Computed values

1. clean TiN(100) surface, reaction Mo(CO)6 → Mo(CO)5* + CO* at a full inhibitor layer of 1-hexyne (bound by BuCCH → C6H9* + ½ H2; 5.6 per nm²), less one molecule per cell,, 1.78 nm² slab cell, gas phase at 10 Pa: transition-state theory on rev-vdW-DF2//r2SCAN+rVV10 (remark: not checked against measurements; from a constrained structure, not a true saddle; with estimated vibrations) Arrhenius E_a of the reaction from the adsorbed state at 250 °C 1.50 eV, log10(k/s⁻¹) from the adsorbed state at 250 °C -3.9, log10(k_rev/s⁻¹) at 250 °C 6.7, log10 of the forward turnover frequency in s⁻¹ at 250 °C, neglecting the reverse reaction -12.3
2. OH-terminated amorphous SiO2 (4.1 OH nm⁻²), H2 adsorbed on a full inhibitor layer of butyltrihydroxysilane (bound by Si(nBu)(OH)3 + H* → SiC4H11O2* + H2O; 2.8 per nm²), in-plane cell area 1.45 nm²: HSE06-D3(BJ)//r2SCAN+rVV10 (remark: r2SCAN+rVV10 missed its lab check on layers' densities and losses; one patch of a glass that a learned potential made; the slab has a lower form) molecular adsorption energy (negative if bound) -0.10 eV
3. bare (111) face of copper, bis(cyclopentadienyl)dimethylhafnium adsorbed on a full inhibitor layer of butanethiol (bound by BuSH → C4H9S* + ½ H2; 6.1 per nm²), less one molecule per cell,, in-plane cell area 1.48 nm²: rev-vdW-DF2//r2SCAN+rVV10 (remark: not checked against measurements) molecular adsorption energy (negative if bound) -0.51 eV
4. amorphous HfO2 with 6.7 OH per nm², reaction O-H* + Hf(MeCp)2Me2 → O-Hf(MeCp)Me2* + MeCpH (Hf(MeCp)2Me2 = dimethylbis(methylcyclopentadienyl)hafnium) at a full inhibitor layer of acetylacetone (enol) (bound by Hacac + OH* → C5H7O2* + H2O; 3.3 per nm²), less one molecule per cell,, 1.19 nm² cell: r2SCAN+rVV10 (remark: not checked against measurements; from a constrained structure, not a true saddle; one patch of a glass that a learned potential made) ΔE‡ relative to the separated reactants 3.18 eV, activation energy E_a referenced to the adsorbed state 3.88 eV, shift of the transition-state energy by the inhibitor, inhibited less uninhibited surface, each at its best site 3.23 eV